compound; space group; theory; remark; maximum local moment m_max [μB]; saturation magnetization [T]; Fermi-level spin polarization magnitude [%]; lowest energy among non-FM spin configurations, referenced to FM [meV per magnetic atom]
Ni4Cu5; I4/mmm, No. 139; DFT (PBEsol); the magnetic order is undecided; 0.14; 0.06; 36; 0.0